Calculated properties

titanium monosilicide (TiSi) (Cmmm), -1% isotropic strain within the (001) plane
functional: DFT-PBE
distance from Ti to its farthest first-shell neighbor: 2.826 angstrom
ε⊥ (normal to the (001) plane): 0.813 %

baddeleyite-type titania, +2% isotropic strain within the (100) plane
functional: DFT-PBEsol
distance from Ti to its farthest first-shell neighbor: 2.297 angstrom
ε⊥ (normal to the (100) plane): -0.977 %

Al2Ti (Cmmm), +1.5% isotropic strain within the (001) plane
functional: DFT-PBEsol
distance from Ti to its farthest first-shell neighbor: 3.043 angstrom
ε⊥ (normal to the (001) plane): -1.051 %